Calculated properties

When a Sn-on-Ti substitution (Sn_Ti) (site 2 of 2) in D024 Pt3Ti (1-in-8 replacement) is calculated with r2SCAN+SOC (remark: doubtful: it includes the strain energy of another functional's geometry), the substitution energy is 2.3 eV. When a Sb-on-Sn substitution (Sb_Sn) in SnPd5P (P4/mmm) (1-in-4 replacement) is calculated with OFR2 (remark: doubtful: it includes the strain energy of another functional's geometry), the substitution energy is 0.6 eV. When a N-on-S substitution (N_S) (site 7 of 7) in Zn6MgS7 (R3m) (1-in-21 replacement) is calculated with PET-OMat-S+D3(BJ) (machine-learned potential), the substitution energy is 2.3 eV. When a Br-on-Se substitution (Br_Se) in rock salt PbSe (1-in-16 replacement) is calculated with DFT (PBEsol), the substitution energy is -0.1 eV. We ran MACE-MPA-0 (machine-learned potential) on an Ir-on-Pt substitution (Ir_Pt) (next to 4 Ge, 3 Pd and 3 Pt) in NiPt2PdGe2 (P3m1) (1-in-12 replacement) and found that its substitution energy is 0.6 eV. We ran HSE06 hybrid DFT on a Li-on-W substitution (Li_W) in WHfSi (Pnma) (1-in-8 replacement) and found that its substitution energy is 0.9 eV. When a Na-on-Ca substitution (Na_Ca) (8-fold site) in Ir2Ca3Si4 (C2/m) (1-in-9 replacement) is calculated with DFT-LDA (remark: doubtful: it includes the strain energy of another functional's geometry), the substitution energy is 1.5 eV. When an O-on-N substitution (O_N) in TaYN2 (R-3m) (1-in-14 replacement) is calculated with HSE06 hybrid DFT, the substitution energy is -1.5 eV.